[r²SCAN+rVV10] LiTl2CuSiTe4 (P1): formation energy = -0.37 eV atom⁻¹
[DFT-r2SCAN] Sc2Ir2B (Pmc21): ρ = 10.94 g cm⁻³, formation energy with respect to competing phases = 107 meV per atom, cohesive energy per atom = 6.62 eV atom⁻¹, N(EF) = 0.21 per eV per atom
[DFT-PBEsol] Ti2CoPd5 (Cmcm): bulk modulus = 208 GPa
[DFT-HSE06] Lu2AlCr6N9 (R-3): maximum local moment m_max = 2.47 μ_B, saturation magnetization = 0.00 T, energetic preference for ferromagnetism over the lowest-lying alternative ordering = -153 meV per magnetic atom
[r²SCAN+rVV10] Sn2(PO4)F (P-1): volume = 15.9 Å³ per atom
[DFT-r2SCAN] CaSi2O5 (Pbam): total magnetic moment per atom = 0.00 μB/atom
[DFT-PBEsol] Nd3Tb3CrBiTe (P-6) (remark: 4f levels left out): calculated VBM–CBM gap = 0.00 eV
[r²SCAN+U] K4Fe3AlO8 (Cc): volume = 15.0 Å³ per atom
[DFT-r2SCAN] SrZnGa2S5 (Cm): formation energy = -1.24 eV atom⁻¹
[DFT-r2SCAN] Fe6NiRh4Ga (P2/m): bulk modulus = 198 GPa
[DFT-r2SCAN] Cs2CuO3 (Cmcm): total magnetic moment per atom = 0.00 μB/atom
[DFT-r2SCAN] Mn2Cu3Ga (R-3m): bulk modulus = 124 GPa
[DFT-r2SCAN] Cr5Ge (P-3m1): ρ = 7.04 g cm⁻³, formation energy with respect to competing phases = 26 meV per atom, cohesive energy per atom = 3.53 eV atom⁻¹, N(EF) = 0.42 per eV per atom
[DFT-r2SCAN] Ga5Hf11O22 (Pc), NM calculation: ρ = 9.28 g cm⁻³, cohesive energy per atom = 7.09 eV atom⁻¹, N(EF) = 0.041 per eV per atom
[r²SCAN+rVV10] molybdenum triselenide (P21): total magnetic moment per atom = 0.00 μB/atom
[r²SCAN+rVV10] Al2MoSe4 (R-3): calculated VBM–CBM gap = 1.56 eV